According to DFT (PBEsol), a neutral missing selenium atom (site 2 of 3) in a sheet of HfSnSSe3 (24-atom cell) has a CBM depth below vacuum of 5.17 eV.

According to DFT (PBEsol), the (001) facet of sodium lithium zinc selenide (NaLiZnSe2) (C2/m) (7.9 Å film) has a CBM depth below vacuum of 2.64 eV.

According to r2SCAN meta-GGA, the (100) facet of yttrium tungsten nitride (YWN3) (Ama2) (7.5 Å film) has a CBM depth below vacuum of 2.27 eV.

At the TPSS level, a freestanding sheet of HgTeSe2 (C2/m) (2 layers) shows a CBM depth below vacuum of 4.07 eV.

At the WC level, the (110) surface of CdF2 (P42/mnm) (10.8 Å film) shows a CBM depth below vacuum of 5.47 eV. Measurements on CdF2 (fluorite, Fm-3m) find an electron affinity of 4 eV (single crystal, photoemission yield).

At the DFT-LDA level, lanthanum diselenide (001) (P2_1/c) (16.8 Å film) shows a CBM depth below vacuum of 4.05 eV.

At the HSE06 hybrid DFT level, rutile tin dioxide (101) (P4_2/mnm) (8.0 Å film) shows a CBM depth below vacuum of 5.95 eV. In the lab, SnO2 (rutile, P42/mnm) shows an electron affinity of 4.5 eV (approximate, from conduction band minimum versus vacuum).

According to HSE06 hybrid DFT, a neutral missing tellurium atom (site 1 of 4) in a sheet of rhenium ditelluride (36-atom cell) (remark: doubtful) has a CBM depth below vacuum of 3.81 eV.

At the r2SCAN meta-GGA level, scandium(III) telluride (11-20) (R-3) (14.1 Å film) shows a CBM depth below vacuum of 4.91 eV.

According to r2SCAN+rVV10, a freestanding sheet of calcium manganese chloride (CaMnCl4) (P2/m) (2 layers) has a CBM depth below vacuum of 3.70 eV.

At the BEEF-vdW level, the (110) facet of thallium selenide (Tl2Se5) (C2/m) (12.3 Å film) shows a CBM depth below vacuum of 3.51 eV.

According to r2SCAN meta-GGA, the (10-10) facet of calcium magnesium sulfide (CaMg2S3) (P-3m1) (9.8 Å film) has a CBM depth below vacuum of 3.27 eV.

At the PBEsol+D3(BJ) level, Ga3Al2NP4 (010) (Cm) (5.6 Å film) shows a CBM depth below vacuum of 4.82 eV.

According to rev-vdW-DF2, a freestanding sheet of SnPtSSe3 (Cm) (1 layer) (remark: doubtful) has a CBM depth below vacuum of 5.00 eV.

At the r2SCAN+SOC level, the (001) facet of calcium thallium bromide (CaTl2Br4) (C2/m) (15.8 Å film) shows a CBM depth below vacuum of 2.68 eV.

At the r2SCAN meta-GGA level, MgPb3S3Se (010) (Cm) (6.1 Å film) shows a CBM depth below vacuum of 3.97 eV.